Simulation summary

- amorphous SiO2 with 2.1 OSiMe3/nm² and 2.1 OH/nm², band of the antisymmetric Si-C stretch of CH3 bonded to Si (mixed with the rock of CH3 bonded to Si; 5 modes per cell), cell area 1.5 nm²: DFT-PBEsol (remark: such values missed their lab check in r2SCAN+rVV10; one small patch, and a learned potential made the glass; less sure, as it couples to atoms that were held) ω_harm (intensity-weighted mean) 668 1/cm